Simulation summary

[ωB97M-V//ωB97X-D3(BJ)] MoF4 + OH dissociation channel of the isolated MoF4(OH) molecule (remark: not checked against measurements): bond dissociation energy D_0 = 3.27 eV
[r2SCAN-D4//ωB97X-D3(BJ)] gas-phase dissociation TiCp(OH) → TiCp + OH (remark: not checked against measurements; a ground state's spin is unsure): bond dissociation energy D_0 = 5.46 eV
[PBE0-D3(BJ)//ωB97X-D3(BJ)] reaction NiI(NH2)(g) → Ni(NH2)(g) + I(g) (remark: not checked against measurements): bond dissociation energy D_0 = 3.11 eV
[r2SCAN-D4//ωB97X-D3(BJ)] gas-phase dissociation TiCl(OMe)2 → TiCl(OMe) + OCH3 (remark: not checked against measurements): bond dissociation energy D_0 = 4.56 eV
[B2GP-PLYP-D3(BJ)//ωB97X-D3(BJ)] the gas-phase dissociation W(O)Me → WO + CH3 (remark: not checked against measurements; a ground state's spin is unsure): bond dissociation energy D_0 = 2.63 eV
[ωB97M-V//ωB97X-D3(BJ)] gas-phase dissociation AlMe2(NHMe) → AlMe(NHMe) + CH3 (remark: not checked against measurements): bond dissociation energy D_0 = 3.68 eV
[CCSD(T)//ωB97X-D3(BJ)] unimolecular gas-phase decomposition of Ta(NH2) to Ta + NH2 (remark: not checked against measurements; an atom's spin-orbit lowering may be too small): bond dissociation energy D_0 = 3.90 eV
[ωB97M-V//ωB97X-D3(BJ)] reaction SiH2(CF3)(g) → SiH(CF3)(g) + H(g) (remark: not checked against measurements): bond dissociation energy D_0 = 2.70 eV
[r2SCAN-D4//ωB97X-D3(BJ)] reaction ReO3Br(g) → ReO3(g) + Br(g) (remark: not checked against measurements): bond dissociation energy D_0 = 3.81 eV
[PBE0-D3(BJ)//ωB97X-D3(BJ)] the gas-phase dissociation InHF → InH + F (remark: not checked against measurements): bond dissociation energy D_0 = 3.56 eV
[PBE0-D3(BJ)//ωB97X-D3(BJ)] gas-phase dissociation Y(tBu)Cl2 → YCl2 + tBu (remark: not checked against measurements): bond dissociation energy D_0 = 2.39 eV
[CCSD(T)//ωB97X-D3(BJ)] reaction ClO3F(g) → ClO3(g) + F(g) (remark: not checked against measurements): bond dissociation energy D_0 = 2.72 eV